Mo at the Si position (MoSi) in zircon-type hafnium silicate was studied in r²SCAN, where its distance from the Mo atom to its nearest neighbour, O (charge +2) equals 1.75 Å, its displacement of the Mo atom from the lattice site (charge +2) equals 0.00 Å, its distance from the Mo atom to its nearest neighbour, O (charge +1) equals 1.80 Å, its displacement of the Mo atom from the lattice site (charge +1) equals 0.00 Å, its distance from the Mo atom to its nearest neighbour, O (charge 0) equals 1.85 Å and its displacement of the Mo atom from the lattice site (charge 0) equals 0.00 Å.
Within HSE, Mo on In's site in bixbyite In2O3 (Ia-3) (on the 24d site with 6 O neighbours at a mean 2.19 Å) is found to have a distance from the Mo atom to its nearest neighbour, O (charge +3) of 1.83 Å, a displacement of the Mo atom from the lattice site (charge +3) of 0.07 Å, a distance from the Mo atom to its nearest neighbour, O (charge +2) of 1.88 Å, a displacement of the Mo atom from the lattice site (charge +2) of 0.05 Å, a distance from the Mo atom to its nearest neighbour, O (charge +1) of 2.00 Å and a displacement of the Mo atom from the lattice site (charge +1) of 0.04 Å.
Mo on Zr's site in ZrO2 (Pca21) was studied in HSE, where its distance from the Mo atom to its nearest neighbour, O (charge +2) equals 1.76 Å, its displacement of the Mo atom from the lattice site (charge +2) equals 0.15 Å, its distance from the Mo atom to its nearest neighbour, O (charge +1) equals 1.90 Å, its displacement of the Mo atom from the lattice site (charge +1) equals 0.04 Å, its distance from the Mo atom to its nearest neighbour, O (charge 0) equals 2.03 Å and its displacement of the Mo atom from the lattice site (charge 0) equals 0.06 Å.
Within HSE, Mo at the Si position (MoSi) in sinoite (disilicon dinitride oxide) is found to have a distance from the Mo atom to its nearest neighbour, O (charge +2) of 1.78 Å, a displacement of the Mo atom from the lattice site (charge +2) of 0.05 Å, a distance from the Mo atom to its nearest neighbour, O (charge +1) of 1.81 Å, a displacement of the Mo atom from the lattice site (charge +1) of 0.12 Å, a distance from the Mo atom to its nearest neighbour, O (charge 0) of 1.84 Å and a displacement of the Mo atom from the lattice site (charge 0) of 0.23 Å.
Mo at the Li position (MoLi) in ferroelectric lithium tantalate was studied in r²SCAN, where its distance from the Mo atom to its nearest neighbour, O (charge +5) equals 1.83 Å, its displacement of the Mo atom from the lattice site (charge +5) equals 0.11 Å, its distance from the Mo atom to its nearest neighbour, O (charge +4) equals 1.82 Å, its displacement of the Mo atom from the lattice site (charge +4) equals 0.14 Å, its distance from the Mo atom to its nearest neighbour, O (charge +3) equals 1.94 Å and its displacement of the Mo atom from the lattice site (charge +3) equals 0.16 Å.
Within HSE, Mo at the Hf position (MoHf) in ferroelectric orthorhombic hafnium oxide is found to have a distance from the Mo atom to its nearest neighbour, O (charge -1) of 2.05 Å, a displacement of the Mo atom from the lattice site (charge -1) of 0.24 Å, a distance from the Mo atom to its nearest neighbour, O (charge -2) of 2.08 Å, a displacement of the Mo atom from the lattice site (charge -2) of 0.45 Å, a distance from the Mo atom to its nearest neighbour, O (charge -3) of 2.07 Å and a displacement of the Mo atom from the lattice site (charge -3) of 0.62 Å.
Mo on La's site in hexagonal La2O3 (P-3m1) was studied in DD-RSH-CAM, where its distance from the Mo atom to its nearest neighbour, O (charge +4) equals 1.75 Å, its displacement of the Mo atom from the lattice site (charge +4) equals 0.48 Å, its distance from the Mo atom to its nearest neighbour, O (charge +3) equals 1.75 Å, its displacement of the Mo atom from the lattice site (charge +3) equals 0.44 Å, its distance from the Mo atom to its nearest neighbour, O (charge +2) equals 1.75 Å and its displacement of the Mo atom from the lattice site (charge +2) equals 0.40 Å.
Within HSE, Mo at an interstitial site (Mo_i) in B-niobium pentoxide (C2/c) is found to have a distance from the Mo atom to its nearest neighbour, O (charge +6) of 1.76 Å, a distance from the Mo atom to its nearest neighbour, O (charge +3) of 2.03 Å, a distance from the Mo atom to its nearest neighbour, O (charge +1) of 2.03 Å and a distance from the Mo atom to its nearest neighbour, O (charge 0) of 2.08 Å.
Within r²SCAN, Mo on Te's site in alpha-TeO2 (P41212) is found to have a distance from the Mo atom to its nearest neighbour, O (charge -2) of 1.92 Å and a displacement of the Mo atom from the lattice site (charge -2) of 0.23 Å.
Mo on Al's site in YAG (Y3Al5O12) (Ia-3d) (on the 16a site with 6 O neighbours at a mean 1.92 Å) was studied in r²SCAN (remark: this charge state isn't settled), where its distance from the Mo atom to its nearest neighbour, O (charge -1) equals 2.10 Å and its displacement of the Mo atom from the lattice site (charge -1) equals 0.15 Å.
Within r²SCAN, Mo at the Ga position (MoGa) in α-gallium oxide (remark: this charge state isn't settled) is found to have a distance from the Mo atom to its nearest neighbour, O (charge 0) of 2.06 Å and a displacement of the Mo atom from the lattice site (charge 0) of 0.05 Å.
Mo on Ba's site in tetragonal BaTiO3 (P4mm) was studied in HSE (remark: the perfect host is probably unstable at 0 K; this charge state isn't settled), where its distance from the Mo atom to its nearest neighbour, O (charge +4) equals 1.64 Å, its displacement of the Mo atom from the lattice site (charge +4) equals 1.17 Å, its distance from the Mo atom to its nearest neighbour, O (charge +3) equals 1.64 Å, its displacement of the Mo atom from the lattice site (charge +3) equals 1.10 Å, its distance from the Mo atom to its nearest neighbour, O (charge +2) equals 1.96 Å and its displacement of the Mo atom from the lattice site (charge +2) equals 0.98 Å.